Calculated properties

Crystal & Space group & Method & Remark & Result \\
\hline
Ba4SbPO & I4mm & HSE06+SOC & - & Seebeck tensor component Saa at 600 K without doping -167 μV K⁻¹; Seebeck tensor component Saa at 900 K without doping -168 μV K⁻¹; undoped thermopower at 600 K with ∇T along c -304 μV K⁻¹; undoped thermopower at 900 K with ∇T along c -245 μV K⁻¹ \\
SrCaMgAs2 & Cmc21 & HSE06+SOC & - & undoped Seebeck coefficient at 900 K -248 μV K⁻¹ \\
ZrNiSi & Pnma & r2SCAN+SOC & The undoped crystal's own electrons and holes change the coefficient by 10 μV/K or more up to 10²¹ per cm³ at 300 K, up to 10²¹ at 600 K and up to 10²¹ at 900 K, and the second set's often at heavier doping and lower temperature too. Those values, of which some even have their sign reversed, hang on the overlap, and on giving electrons and holes the same relaxation time. HSE06 gives these bands no gap & undoped Seebeck coefficient at 300 K -42 μV K⁻¹; undoped Seebeck coefficient at 600 K -54 μV K⁻¹; undoped Seebeck coefficient at 900 K -57 μV K⁻¹ \\
MgIn2Te4 (magnesium indium telluride) & I-4 & HSE06+SOC & - & undoped Seebeck coefficient at 900 K -341 μV K⁻¹ \\
BaMgBiF & P4/nmm & HSE06+SOC & - & undoped Seebeck coefficient at 600 K -52 μV K⁻¹; undoped Seebeck coefficient at 900 K -62 μV K⁻¹ \\
Al2BiSb & I-42d & r2SCAN+SOC & The undoped crystal's own electrons and holes change the coefficient by 10 μV/K or more up to 10¹⁸ per cm³ at 900 K, and the second set's often at heavier doping and lower temperature too. Those values hang on the gap, and on giving electrons and holes the same relaxation time. r2SCAN usually makes a gap too narrow. HSE06 gives these bands a gap of 0.86 eV & Seebeck tensor component Saa at 600 K without doping -332 μV K⁻¹; Seebeck tensor component Saa at 900 K without doping -219 μV K⁻¹; undoped thermopower at 600 K with ∇T along c -295 μV K⁻¹; undoped thermopower at 900 K with ∇T along c -172 μV K⁻¹ \\
BaCaZnSb2 & Cmc21 & r2SCAN+SOC & The undoped crystal's own electrons and holes change the coefficient by 10 μV/K or more up to 10¹⁸ per cm³ at 300 K, up to 10¹⁹ at 600 K and up to 10¹⁹ at 900 K, and the second set's often at heavier doping and lower temperature too. Those values, of which some even have their sign reversed, hang on the gap, and on giving electrons and holes the same relaxation time. r2SCAN usually makes a gap too narrow. HSE06 gives these bands a gap of 0.36 eV & undoped thermopower at 300 K with ∇T along c 280 μV K⁻¹; undoped thermopower at 600 K with ∇T along c 176 μV K⁻¹; undoped thermopower at 900 K with ∇T along c 149 μV K⁻¹ \\
PtP2S6 & C2 & HSE06+SOC & - & intrinsic Seebeck coefficient along the direction of highest electrical conductivity at 900 K 80 μV K⁻¹; Seebeck coefficient α without doping (second most conductive axis, T = 900 K) -82 μV K⁻¹; thermopower S at 900 K (undoped, direction of third-highest electrical conductivity) -482 μV K⁻¹ \\
BaSr3Bi4O12 & P1 & r2SCAN+SOC & The undoped crystal's own electrons and holes change the coefficient by 10 μV/K or more up to 10¹⁸ per cm³ at 600 K and up to 10¹⁹ at 900 K, and the second set's often at heavier doping and lower temperature too. Those values, of which some even have their sign reversed, hang on the gap, and on giving electrons and holes the same relaxation time. r2SCAN usually makes a gap too narrow. HSE06 gives these bands a gap of 0.96 eV & thermopower S at 300 K (undoped, direction of third-highest electrical conductivity) -800 μV K⁻¹; thermopower S at 600 K (undoped, direction of third-highest electrical conductivity) -330 μV K⁻¹; thermopower S at 900 K (undoped, direction of third-highest electrical conductivity) -209 μV K⁻¹ \\
Ca3Cu2Zn2As4 & P-3m1 & HSE06+SOC & - & Seebeck tensor component Saa at 300 K without doping 217 μV K⁻¹; Seebeck tensor component Saa at 600 K without doping 144 μV K⁻¹; Seebeck tensor component Saa at 900 K without doping 111 μV K⁻¹; undoped thermopower at 600 K with ∇T along c -218 μV K⁻¹; undoped thermopower at 900 K with ∇T along c -302 μV K⁻¹ \\
BaSb3 & C2/m & r2SCAN+SOC & The undoped crystal's own electrons and holes change the coefficient by 10 μV/K or more up to 10²⁰ per cm³ at 300 K, up to 10²⁰ at 600 K and up to 10²¹ at 900 K, and the second set's often at heavier doping and lower temperature too. Those values, of which some even have their sign reversed, hang on the overlap, and on giving electrons and holes the same relaxation time. r2SCAN can close a real gap. HSE06 gives these bands no gap & undoped Seebeck coefficient at 300 K 2 μV K⁻¹; undoped Seebeck coefficient at 600 K -3 μV K⁻¹; undoped Seebeck coefficient at 900 K -12 μV K⁻¹ \\
BiSb3S6 & P21/m & r2SCAN+SOC & The undoped crystal's own electrons and holes change the coefficient by 10 μV/K or more up to 10¹⁹ per cm³ at 900 K, and the second set's often at heavier doping and lower temperature too. Those values hang on the gap, and on giving electrons and holes the same relaxation time. r2SCAN usually makes a gap too narrow. HSE06 gives these bands a gap of 1.24 eV & undoped Seebeck coefficient at 600 K -465 μV K⁻¹; undoped Seebeck coefficient at 900 K -286 μV K⁻¹ \\